r2SCAN + SOC run on C16H8F6O2 (P21/c) finished: magnitude of the valence-band spin splitting = 0.00 meV, valence-band spin-splitting coefficient α = 0.00 eV Å, spin splitting of the conduction band = 0.00 meV, conduction-band spin-splitting coefficient α = 0.00 eV Å
DFT-r2SCAN run on La4FeOS6 (#186) finished: distance to the convex hull = 32 meV/atom, crystal binding energy relative to isolated atoms = 5.78 eV atom⁻¹, ρ = 5.12 g/cm3
DFT-r2SCAN run on Au2ZnIn2 (Pmmn) finished: interband imaginary permittivity ε″ at 3 eV = 11, interband imaginary permittivity ε″ at 5 eV = 3.0
DFT-r2SCAN run on Ni14CuSn (#38) finished: spontaneous magnetization = 0.57 T, spin polarisation at the Fermi level = -72 %
DFT-r2SCAN run on Ca3UHf2N6 (#12) finished: volume per atom = 13.6 Å3/atom
r2SCAN+rVV10 run on Tl3Y2PuTe6 (C2/m) finished: Pu spin moment magnitude (with SOC) = 4.81 μB
DFT-r2SCAN run on K2CdPH (#11) finished: density-of-states mass of conduction electrons = 0.56 m₀, conduction-band effective DOS at room temperature = 1e+19 cm^-3, energy separation to the next conduction band = 0.66 eV, effective mass of holes = 0.61 m₀, mh* (DOS) = 3.6 m₀, hole effective density of states (Nv) at room temperature = 1.7e+20 cm^-3
DFT-r2SCAN run on Ca3Pd4Sn4 (Immm) finished: real part ε1 of the complex permittivity for 633 nm light = -6.3, optical dielectric constant (imaginary part, 633 nm) = 7.9
DFT-r2SCAN run on Hg2CdZnS4 (#121) finished: bulk modulus divided by modulus of rigidity = 3.36, speed of sound (longitudinal) = 3.81 km/s, transverse sound velocity = 1.76 km/s, average sound velocity = 1.98 km/s, characteristic Debye temperature Θ = 205 K, amorphous limit of the lattice thermal conductivity = 0.49 W m⁻¹ K⁻¹
r2SCAN+rVV10 run on Ba2SrS3 (#71) finished: ΔEf = -2.44 eV atom⁻¹
r2SCAN+rVV10 run on KNaHgTe2 (I-4m2) finished: calculated lowest direct bandgap = 0.57 eV, calculated band gap in the presence of spin-orbit coupling = 0.45 eV
DFT-r2SCAN run on EuMn2As2 (#164) finished: reflectance at 450 nm = 37 %, reflectance at 550 nm = 35 %, reflectance at 633 nm = 36 %, reflectance at 650 nm = 37 %
DFT-r2SCAN run on Zr3Pt2CuAl3 (P-62m) finished: NN Cu–Al separation = 2.52 Å, NN Pt–Al separation = 2.68 Å, NN Zr–Pt separation = 2.82 Å
DFT-r2SCAN run on Pd3Zn (#194) finished: real part ε1 of the complex permittivity for 633 nm light = -6.9, optical dielectric constant (imaginary part, 633 nm) = 17
DFT-r2SCAN run on La2IrAgIn (#11) finished: C_abs/V of a small sphere in water (400–700 nm) = 17 μm²/μm³, C_abs/V of a small sphere in water (700–1350 nm) = 5.8 μm²/μm³
DFT-r2SCAN run on monoclinic potassium chlorate(V) (#11) finished: distance to the convex hull = 105 meV/atom, crystal binding energy relative to isolated atoms = 2.94 eV atom⁻¹, ρ = 2.39 g/cm3 [experiment: density 2.34 g/cm³ (monoclinic)]
r2SCAN+rVV10 run on Eu2SnBr6 (#166) finished: Eu atomic magnetic moment μ(Eu) = 6.88 μB
DFT-r2SCAN run on Ca3Mn4Si4 (#217) finished: largest sphere-integrated spin magnetisation = 3.31 μB, E(best non-AM order) − E(best AM order) = -35 meV per magnetic atom
r2SCAN+rVV10 run on K4Au6S5 (P-62c) finished: mean K Bader volume = 20.8 Å³, mean Au Bader volume = 28.7 Å³, mean S Bader volume = 26.4 Å³
r2SCAN+U run on BaYCoMnO5 (#99) finished: ΔEf = -2.62 eV atom⁻¹
r2SCAN+rVV10 run on C18H14MnN8O4 (#2) finished: spin splitting between the valence band edges = 0.80 eV, opposite-spin conduction band edge above the CBM = 0.24 eV
DFT-r2SCAN run on Au2Zn8Ga (#12) finished: Au 5d electron count per atom (filled states) = 9.8, occupied Au 5d band centre relative to EF = -5.37 eV, Zn 3d electron count per atom (filled states) = 10, occupied Zn 3d band centre relative to EF = -7.85 eV, Ga 4s electron count per atom (filled states) = 1.7, occupied Ga 4s band centre relative to EF = -6.44 eV
DFT-HSE06 run on Ag3UI2F6 (#12) finished: size of the largest magnetic moment inside any uranium atomic sphere = 0.87 μB
DFT-r2SCAN run on Sc3RhPt3 (R-3) finished: density of states at the Fermi level = 0.47 per eV per atom